Computed values

Q: What does r2SCAN meta-GGA give for an O atom (bonded to 2 Hf at 2.23 to 2.28 Å and 3 Mo at 2.27 to 2.47 Å; 1.6 Å into the monoclinic HfO2(010) from the electrode's outer plane) in a stack of monoclinic HfO2(010) sandwiched between Mo(110) electrodes with 5.6 additional O atoms/nm² (remark: one small model of the interface)?
A: The Bader charge of O (ground state) is -1.33 e and the gain of electrons on the atom with a core hole (in the bands within about 1 eV of the Fermi level) is -0.01.

Task: estimate the r2SCAN meta-GGA result for an In atom (with a share of the trapped electrons; neighbours O at 2.04, 2.19 and 2.22 Å; nearest metal Ga at 2.63 Å; 2.53 Å from the defect) at an O vacancy holding one H (charge -1; as H on metal; the missing O was bonded to 1 In and 3 Ga; nearest metals Ga at 2.0 Å, Ga at 2.2 Å, Ga at 2.5 Å, In at 2.5 Å and In at 2.9 Å) in InGaZnO4 in the amorphous phase (remark: such values missed their lab check, which had only other elements; a learned potential made the glass; metals trap two of the electrons, and in HSE06 such forms are almost never as stable as charge +1).
Answer: quadrupole coupling C_Q of ¹¹⁵In -338 MHz and field-gradient asymmetry η 0.47

Task: estimate the r2SCAN meta-GGA result for an In atom (bonded to 6 O; 2.15 Å from the defect) at an O vacancy (charge +2; the missing O was bonded to 2 In, 1 Ga and 1 Zn; nearest metals In at 2.2 Å, Ga at 2.3 Å, In at 2.3 Å, Zn at 2.9 Å and Zn at 3.4 Å) in a-InGaZnO (In:Ga:Zn = 2:1:3) (remark: not checked against measurements; a learned potential made the glass; includes a lasting rearrangement of the glass; without the cell's charged background, about 0.2 eV higher per unit of positive charge; with the core hole its sign may differ).
Answer: initial-state In 1s binding-energy shift (relative to its element's mean in the defect-free film) -0.14 eV and initial-state In 1s binding-energy shift (relative to the same atom without the defect) -0.34 eV

Q: What does harmonic transition-state theory on r2SCAN+rVV10//rev-vdW-DF2 give for the reaction AlHBr* → AlBr* + H* on Mo(110) (remark: the same calculation in rev-vdW-DF2 missed its lab check on barriers)?
A: The log10 of the backward rate constant in s⁻¹ (300 °C, per site at unit coverages) is 9.9.

Q: What does r2SCAN-D4//ωB97X-D3(BJ) give for the gas-phase dissociative ionization e⁻ + Rh(acac)(C2H4)2 → Rh(acac)(C2H4)⁺ + C2H4 + 2 e⁻ (acac: acetylacetonato) (remark: not checked against measurements)?
A: The thermochemical threshold energy at 0 K is 8.83 eV.

Task: estimate the transition-state theory on optB88-vdW//r2SCAN+rVV10 result for the reaction [C2H5S2]* + MoO2Cl2 → Cl* + [C2H5S2]MoO2Cl at a full inhibitor layer of 1,2-ethanedithiol (bound by ethanedithiol + OH* → C2H5S2* + H2O; 2.7 per nm²) on amorphous Al2O3 with 7.2 OH per 100 Å² of surface (1.11 nm² supercell, gas pressure 10 Pa) (remark: not checked against measurements; an unconfirmed saddle; one patch of a glass that a learned potential made; the slab has a lower form; with estimated vibrations).
Answer: Arrhenius activation energy of the reaction from the adsorbed state (400 °C) 0.52 eV, log10 of the rate constant of the reaction from the adsorbed state in s⁻¹ (400 °C) 9.3 and log10 of the reaction probability per collision (400 °C) -1.7

Q: What does r2SCAN+rVV10 give for a 3-atom Sn cluster on bare GaN(10-10) (unreacted with the surface) (remark: this method missed its lab check)?
A: The energy of the heaped or upright form less the flat-lying form is 1.39 eV.

Task: estimate the r2SCAN on HSE06 geometries result for C on O's site in hexagonal La2O3 in P-3m1 (charge -1, spin 1/2, on the O site with 6 La at a mean 2.73 Å, about D3d symmetry, nucleus: O with 4 La at 2.35 to 2.39 Å, 3.2 Å from the atom with the most spin, mean of 6 alike) (remark: in a test radical the isotropic part was over 25% off the all-electron value).
Answer: isotropic ¹⁷O hyperfine coupling a -1.04 MHz and axial ¹⁷O hyperfine coupling b (A∥ = a + 2b) -1.06 MHz

Task: estimate the r2SCAN+rVV10 result for a 3-atom copper cluster adsorbed on the hydrogen-passivated 4H-SiC(0001) surface (one H per outermost Si) (not reacted with the substrate) (remark: this method missed its lab check; rests on an intact structure that is metastable against reacting with the surface).
Answer: energy of the heaped or upright form less the flat-lying form -0.33 eV

Task: estimate the rev-vdW-DF2 result for an adlayer of OH on Si-terminated NbSi2(10-12) (1.53 nm² cell).
Answer: work function (0.7 per nm²) 4.76 eV, mean Bader charge per adsorbate (0.7 per nm²) -0.79 e, work function (2.0 per nm²) 4.42 eV, mean Bader charge per adsorbate (2.0 per nm²) -0.80 e, work function (3.9 per nm²) 4.07 eV and mean Bader charge per adsorbate (3.9 per nm²) -0.81 e

Q: What does harmonic transition-state theory on optB88-vdW//rev-vdW-DF2 give for CH3CH(CH2)OH* → CH3C(CH2)OH* + H* on Co(0001) (remark: the same calculation in rev-vdW-DF2 missed its lab check on barriers)?
A: The log10 of the forward rate constant in s⁻¹ (200 °C) is 10.6, the log10 of the forward rate constant in s⁻¹ (300 °C) is 10.9, the log10 of the forward rate constant in s⁻¹ (400 °C) is 11.2 and the log10 of the backward rate constant in s⁻¹ (300 °C, per site at unit coverages) is 7.2.

Task: estimate the r2SCAN+rVV10 result for the reaction Si-CH3 + H2S → Si-SH + CH4 of one molecule with one Si-CH3 bond in methylated silica glass (SiCOH) with three Si atoms for every two methyl groups (simulation cell Si27C18O45H54) (post-reaction structure, single representative site, starting from Si-C length 1.84 Å, attacked Si coordination 3 O + 1 C, leaving C coordination 3 H + 1 Si, angles at C of 111, 111 and 111 deg to the bond) (remark: the glass is a bond-switching model).
Answer: Bader charge of the attacked Si 3.14 e and Bader charge of the molecule's S -0.68 e

Q: What does rev-vdW-DF2//r2SCAN+rVV10 give for the removal of one surface atom as GeF4(g) on initially bare Si0.5Ge0.5(100), with buckled dimers (p(2×2)), after adsorbing 6.5 HF per nm² (A = 1.23 nm² per surface cell) (remark: not checked against measurements; a rebuilt layer, which a real surface needn't reach; an upper bound; one random arrangement of the alloy)?
A: The removal energy (at the easiest site found, with any ligands taken from the surface) is 6.33 eV.

Q: What does r2SCAN meta-GGA give for the asymmetric 41.0° grain boundary (1 -11 7)/(3 -3 1) (Σ57) in fluorite NiSi2?
A: The excess volume per area is 0.45 Å, the shortest Si-Si distance is 2.30 Å, the shortest Si-Ni distance is 2.21 Å and the shortest Ni-Ni distance is 2.48 Å.

Q: What does r2SCAN meta-GGA give for a Zn atom (bonded to 4 O at 1.88 to 2.02 Å) in a-In-Zn-O (cation ratio In:Zn = 1:1) (no defects, quench #3) (remark: such values missed their lab check; a learned potential made the glass; the sign means little, as η is near 1)?
A: The quadrupole coupling C_Q of ⁶⁷Zn is 15.9 MHz and the field-gradient asymmetry η is 0.99.

Q: What does transition-state theory on optB88-vdW//r2SCAN+rVV10 (no better than guessing on published processes) give for the initial uptake of bis(ethylcyclopentadienyl)ruthenium after the inhibitor acetic acid (100 Pa; a layer with a one-molecule gap in each cell wherever it stays) on clean Ru(0001) vs. amorphous TiO2 with 4.1 OH/nm² (precursor partial pressure 10 Pa) (remark: r2SCAN+rVV10 missed its lab check on sticking probabilities; first steps on ideal surfaces, not a film's selectivity; one patch of a glass that a learned potential made; the limits are for a further step that takes 1 s or no time; this approach missed its lab check on selectivity; uptake on Ru(0001) is rough; uptake on TiO2 is rough)?
A: The lower limit of log10 of the uptake rate on Ru(0001) over that on TiO2 (150 °C) is -9.2 and the upper limit of log10 of the uptake rate on Ru(0001) over that on TiO2 (150 °C) is 5.9.

Q: What does r2SCAN+rVV10 give for the reaction HfCl4 → HfCl3* + Cl* at a full inhibitor layer of C6H6 (bound by C6H6 → C6H6*; 2.5 per nm²) on bare Ru(0001) slab (slab cell with a surface area of 1.57 nm²) (remark: the inhibitors move aside, over an unknown barrier)?
A: The reacting Hf-Cl distance at the transition state is 3.59 Å and the reacting Cl-Ru distance at the transition state is 2.53 Å.

Q: What does r2SCAN with HSE06 band edges + a polaron self-interaction correction give for a Mg dopant on a Ga site (MgGa) in β-gallium(III) oxide (4i Wyckoff site, 6 O neighbours, mean distance 2.00 Å) (remark: this method missed its lab check on levels)?
A: The zero phonon line (electron capture at charge 0) is 2.92 eV, the relaxation energy (electron capture at charge 0) is 1.08 eV, the mean phonon energy (electron capture at charge 0) is 55 meV, the lower bound on the Huang Rhys factor (electron capture at charge 0) is 19.7, the classical barrier to nonradiative capture (electron capture at charge 0) is 0.78 eV and the emission width at 300 K (electron capture at charge 0) is 0.65 eV.

Q: What does r2SCAN meta-GGA give for a free-standing (110) nanofilm (thickness 0.67 nm) of tungsten in Im-3m, No. 229 (3 atomic planes, ordered array of 7 F adatoms per nm² on the upper surface)?
A: The density of states at the Fermi level (per atom of the conductor) is 0.708 states/(eV atom).

Q: What does DFT-LDA give for tetragonal (P42/nmc) ZrO2 (clamped to the polar phase's (111) plane at -1% biaxial strain, in its own lowest orientation) (remark: the same calculation in r2SCAN+rVV10 missed its lab check)?
A: The mean static permittivity (at fixed strain) is 40.0, the static permittivity normal to the film (at fixed strain, with its fourfold axis at about 55° to the film's normal) is 45.7, the lowest principal static permittivity (at fixed strain) is 20.1, the middle principal static permittivity (at fixed strain) is 41.7 and the highest principal static permittivity (at fixed strain) is 58.1.

Task: estimate the PBE0-D3(BJ)//ωB97X-D3(BJ) result for gaseous AuF2⁺ (triplet, cation of: gold difluoride) (remark: the singlet is spin-contaminated, so the true gap is probably about twice this).
Answer: electronic energy of the singlet relative to the triplet 0.11 eV

Task: estimate the r2SCAN+rVV10 result for free-standing pristine monolayer 1H-MoS2, at 6% biaxial tension.
Answer: highest filled level relative to the vacuum -5.82 eV and lowest empty level relative to the vacuum -5.29 eV

Q: What does RPBE//rev-vdW-DF2 give for the platinum silicide(100) surface in Pnma, No. 62 (outer planes as cut: Si/Pt2/Si/Si at depths of 0.0/1.0/2.0/2.8 Å, axes: 5.7 × 3.6 × 6.0 Å) (remark: not checked against measurements)?
A: The work function is 4.9 eV.
When PtSi (Pnma) is measured, the work function is 4.97 eV.

Q: What does transition-state theory on rev-vdW-DF2//r2SCAN+rVV10 give for the reaction MoCl5 → MoCl4* + Cl* on amorphous MoO3 with 4.1 OH/nm² (model of the native oxide on Mo) (1.46 nm² supercell, gas pressure 10 Pa) (remark: this method missed its lab check on sticking probabilities; an upper limit; from a constrained structure, not a true saddle; one patch of a glass that a learned potential made; with estimated vibrations)?
A: The log10 of the rate constant of the reaction from the adsorbed state in s⁻¹ (250 °C) is 9.9.

Task: estimate the B2GP-PLYP-D3(BJ)//ωB97X-D3(BJ) result for gaseous Pt(CO)4 (name: tetracarbonylplatinum) (remark: not checked against measurements).
Answer: vertical ionization energy 9.42 eV, adiabatic electron affinity (the anion is in loosely held pieces) 0.69 eV and anion vertical detachment energy (the anion is in loosely held pieces) 1.43 eV

Task: estimate the ωB97M-V//ωB97X-D3(BJ) result for the gas-phase dissociative electron attachment e⁻ + CH2tBu → tBu + CH2⁻ (parent molecule: neopentyl radical) (remark: not checked against measurements).
Answer: thermochemical threshold energy at 0 K 3.37 eV

Q: What does B2GP-PLYP-D3(BJ)//ωB97X-D3(BJ) give for the gas-phase dissociative electron attachment e⁻ + TaCl5(C2H4) → TaCl4(C2H4)⁻ + Cl (remark: not checked against measurements)?
A: The thermochemical threshold energy at 0 K is 0.35 eV.

Q: What does HSE06-D3(BJ)//r2SCAN+rVV10 with a ωB97M-V cluster correction give for the reaction GeH3CH3(g) → GeH2CH3* + H* (dissociative adsorption) at two bonded surface atoms (bare Ge and bare Ge) on Ge(110) surface with all other surface sites capped by H (lateral cell area of 1.36 nm²) (remark: not checked against measurements)?
A: The adsorption energy before reaction (negative if bound) is -0.52 eV and the reaction energy (from the separated reactants to the product) is -1.84 eV.

Q: What does PBE0-D3(BJ)//ωB97X-D3(BJ) give for the gas-phase dissociation InMe2(hfac) → InMe2 + hfac (hfac: hexafluoroacetylacetonato) (remark: not checked against measurements)?
A: The bond dissociation energy at 0 K is 4.34 eV.

Task: estimate the HSE06 ΔSCF on r2SCAN+rVV10 geometries result for a Si atom (in C3H7ClSi; bonded to C and Cl, and to 2 O of the surface) of the adsorbed product of the step O-H* + O-Si(nPr)Cl2* → (O)2Si(nPr)Cl* + HCl (earlier: Si(nPr)Cl3 binds at O-H and loses Cl as HCl) on amorphous SiO2 with 4.1 OH per nm² (coverage 0.69 per nm²) (remark: not checked against measurements; one small patch, and a learned potential made the glass; the surface is metastable, as it has a lower form; the product may have lower forms).
Answer: core-level Si 2p3/2 binding-energy shift (relative to Si bonded to C and 3 Cl in gaseous Si(nPr)Cl3) -0.42 eV

Task: estimate the r2SCAN+rVV10 result for wurtzite Al0.75Sc0.25N alloyed with Y at 8.33% of the cation sites ((0001) monodomain film, in-plane biaxial strain +2%, a single quasi-random Al32Sc12Y4N48 configuration) (remark: not checked against measurements).
Answer: piezoelectric constant e33 2.92 C/m², piezoelectric constant e31 -0.69 C/m², piezoelectric constant e15 -0.17 C/m² and piezoelectric constant e31,f of a clamped film -2.63 C/m²

Task: estimate the r2SCAN on r2SCAN+rVV10 geometries result for one H2O molecule in BPSG with an atomic ratio B:P:Si = 3:2:14 (modeled as Si28B6P4O75) (energetically preferred site in one glass model, centered 1.93 Å from the nearest atom of the unperturbed network, closest approach H–O at 1.44 Å) (remark: not checked against measurements; the glass is a bond-switching model).
Answer: solution energy (from the free gas, negative if bound) -0.52 eV